DFT results

a-InGaZnO4 (cooling rate 3 K/ps), Ga atom (bonded to 4 O; 3.43 Å from the defect) at an O vacancy holding one H (charge +1; as H on metal; the missing O was bonded to 2 In and 1 Ga; nearest metals Ga at 1.8 Å, In at 2.0 Å, In at 2.4 Å, Zn at 3.2 Å and Zn at 3.3 Å) / r²SCAN (remark: such values missed their lab check; a learned potential made the glass; the sign means little, as η is near 1) / quadrupole coupling C_Q of ⁷¹Ga 16.7 MHz / field-gradient asymmetry η 0.91